Computed values

1. indite (In₂FeS₄): PBEsol C44 39.02 GPa, maximum local spin moment 3.055 μB, Poisson's ratio (Voigt–Reuss–Hill average) 0.320, longitudinal sound velocity vl (polycrystalline) 5.102 km/s, vt (polycrystal) 2.627 km/s, ΘD (elastic) 319.2 K
2. Ti₃CN (space group R-3): PET-OMat-S (machine-learned potential) C44 118.4 GPa
3. PbGe (space group P6₃mc), lattice fixed to that of SnGe: SevenNet-l3i5 (machine-learned potential) C44 5.77 GPa, Poisson's ratio (Voigt–Reuss–Hill average) 0.474, longitudinal sound velocity vl (polycrystalline) 3.635 km/s, vt (polycrystal) 0.808 km/s, ΘD (elastic) 89.30 K
4. InGa2AlO6 (space group R3): MACE-MPA-0 (machine-learned potential) C44 73.69 GPa, Poisson's ratio (Voigt–Reuss–Hill average) 0.300, longitudinal sound velocity vl (polycrystalline) 7.002 km/s, vt (polycrystal) 3.746 km/s, ΘD (elastic) 571.6 K
5. fcc Ti: PBE C44 59.45 GPa
6. SnGe₂C (space group R3m): MACE-MPA-0 (machine-learned potential) C44 29.75 GPa, Poisson's ratio (Voigt–Reuss–Hill average) 0.339, empirically predicted hardness HV 5.003 GPa, longitudinal sound velocity vl (polycrystalline) 4.815 km/s, vt (polycrystal) 2.376 km/s, ΘD (elastic) 295.0 K
7. ordered Nb₀.₇₅Ta₀.₂₅C (space group R-3m): PET-OMat-S (machine-learned potential) C44 194.9 GPa, Poisson's ratio (Voigt–Reuss–Hill average) 0.268, longitudinal sound velocity vl (polycrystalline) 7.394 km/s, vt (polycrystal) 4.162 km/s, ΘD (elastic) 612.9 K
8. SnMgS₂ (space group P4/mmm): MACE-MPA-0 (machine-learned potential) C44 17.06 GPa, Poisson's ratio (Voigt–Reuss–Hill average) 0.323, longitudinal sound velocity vl (polycrystalline) 4.652 km/s, vt (polycrystal) 2.381 km/s, ΘD (elastic) 284.0 K
9. ordered Ba₀.₅Sr₀.₅RuO₃ (space group P4/mmm): SevenNet-l3i5 (machine-learned potential) C44 63.05 GPa
10. NiCo₃Fe₂ (space group P3m1): EAM (force field) C44 42.74 GPa
11. NiMnPtCo (space group P4mm): PET-OMat-S (machine-learned potential) (remark: doubtful: it relaxed to a cell whose proportions differ from the given one's by over 8%) C44 117.8 GPa, Poisson's ratio (Voigt–Reuss–Hill average) 0.340, longitudinal sound velocity vl (polycrystalline) 4.665 km/s, vt (polycrystal) 2.295 km/s, ΘD (elastic) 329.9 K
12. TeO2 (space group P43212): PBE C44 31.96 GPa; vs observed: C44 = 26.5 GPa (tetragonal, single crystal, 298 K)
13. beta-Sn3N4 (space group P63/m): PET-OMat-S+D3(BJ) (machine-learned potential) C44 9.45 GPa
14. PbSi7C8 (space group P3m1): SevenNet-0 (machine-learned potential) C44 89.60 GPa, Poisson's ratio (Voigt–Reuss–Hill average) 0.257, longitudinal sound velocity vl (polycrystalline) 8.264 km/s, vt (polycrystal) 4.726 km/s, ΘD (elastic) 695.5 K
15. In₆SbAs₅ (space group P3m1): MACE-MPA-0 (machine-learned potential) C44 16.32 GPa, Poisson's ratio (Voigt–Reuss–Hill average) 0.328, empirically predicted hardness HV 2.861 GPa, longitudinal sound velocity vl (polycrystalline) 3.729 km/s, vt (polycrystal) 1.885 km/s, ΘD (elastic) 200.8 K
16. In₃PAs₂ (space group I-4m2): PBE (remark: doubtful) C44 32.86 GPa, Poisson's ratio (Voigt–Reuss–Hill average) 0.294, empirically predicted hardness HV 3.737 GPa, longitudinal sound velocity vl (polycrystalline) 4.079 km/s, vt (polycrystal) 2.204 km/s, ΘD (elastic) 239.7 K
17. AlGa₂As₃ (space group I-4m2), lattice fixed to that of In₂AlAs₃: PET-OMAD-S (machine-learned potential) C44 40.08 GPa, Poisson's ratio (Voigt–Reuss–Hill average) 0.126, longitudinal sound velocity vl (polycrystalline) 4.375 km/s, vt (polycrystal) 2.862 km/s, ΘD (elastic) 313.9 K
18. Al₂CuCo (space group R3m): PET-OMat-S (machine-learned potential) C44 57.20 GPa, Poisson's ratio (Voigt–Reuss–Hill average) 0.312, longitudinal sound velocity vl (polycrystalline) 5.744 km/s, vt (polycrystal) 3.002 km/s, ΘD (elastic) 421.5 K
19. Fe (space group Fm-3m): PBE (remark: doubtful) C44 240.6 GPa, Poisson's ratio (Voigt–Reuss–Hill average) 0.250, longitudinal sound velocity vl (polycrystalline) 7.593 km/s, vt (polycrystal) 4.383 km/s, ΘD (elastic) 664.8 K; vs observed: Fe (Im-3m): transverse speed of sound = 3224 m/s (293 K, soft iron); Fe (bcc, Im-3m): longitudinal speed of sound = 5912 m/s (polycrystal); Fe (α, Im-3m): Debye temperature = 467 K (bulk); Fe (α, bcc, Im-3m): Poisson's ratio = 0.28
20. ScGaO₃ (space group R3): PET-MAD-S 1.6 (machine-learned potential) C44 58.47 GPa
21. CoFeMn (space group P3m1): MACE-MPA-0 (machine-learned potential) C44 72.53 GPa, Poisson's ratio (Voigt–Reuss–Hill average) 0.234, longitudinal sound velocity vl (polycrystalline) 5.136 km/s, vt (polycrystal) 3.026 km/s, ΘD (elastic) 452.8 K
22. BiSbSe₃ (space group R3m): LDA C44 35.80 GPa, Poisson's ratio (Voigt–Reuss–Hill average) 0.242
23. Y6AlC2Pb (space group P4/mmm): PET-OMAD-S (machine-learned potential) C44 62.68 GPa
24. NiBiO₃ (space group R3c): SevenNet-l3i5 (machine-learned potential) (remark: doubtful: it relaxed to a cell whose proportions differ from the given one's by over 8%) C44 57.10 GPa, Poisson's ratio (Voigt–Reuss–Hill average) 0.308, longitudinal sound velocity vl (polycrystalline) 4.613 km/s, vt (polycrystal) 2.430 km/s, ΘD (elastic) 345.9 K
25. ordered HfVGe₀.₅Si₀.₅ (space group P4mm): SevenNet-l3i5 (machine-learned potential) C44 62.45 GPa
26. Nb₅TaC₆ (space group P-6): MACE-MPA-0 (machine-learned potential) C44 78.93 GPa, Poisson's ratio (Voigt–Reuss–Hill average) 0.362, longitudinal sound velocity vl (polycrystalline) 6.822 km/s, vt (polycrystal) 3.169 km/s, ΘD (elastic) 458.5 K
27. SnBiAu₂ (space group P-6m2): PET-OMAD-S (machine-learned potential) C44 18.81 GPa, Poisson's ratio (Voigt–Reuss–Hill average) 0.391, longitudinal sound velocity vl (polycrystalline) 2.966 km/s, vt (polycrystal) 1.256 km/s, ΘD (elastic) 146.8 K
28. Na4VO4 (space group I-4): PET-OMat-S (machine-learned potential) C44 23.49 GPa, Poisson's ratio (Voigt–Reuss–Hill average) 0.292, longitudinal sound velocity vl (polycrystalline) 5.138 km/s, vt (polycrystal) 2.784 km/s, ΘD (elastic) 352.8 K
29. Nb₅C₂N₃ (space group R-3m): PET-OMat-S (machine-learned potential) C44 162.8 GPa
30. wurtzite BeO (space group P6₃mc): MACE-MPA-0 (machine-learned potential) C44 101.1 GPa; vs observed: C44 = 147.7 GPa (wurtzite, 298 K, ultrasonic)
31. NaK₃Cs₂O₂Te (space group P-4m2): MACE-MPA-0 (machine-learned potential) C44 5.57 GPa, Poisson's ratio (Voigt–Reuss–Hill average) 0.309, longitudinal sound velocity vl (polycrystalline) 3.078 km/s, vt (polycrystal) 1.618 km/s, ΘD (elastic) 163.0 K
32. In2GaAlO6 (space group R3): SevenNet-l3i5 (machine-learned potential) C44 70.19 GPa, Poisson's ratio (Voigt–Reuss–Hill average) 0.313, longitudinal sound velocity vl (polycrystalline) 6.730 km/s, vt (polycrystal) 3.514 km/s, ΘD (elastic) 522.9 K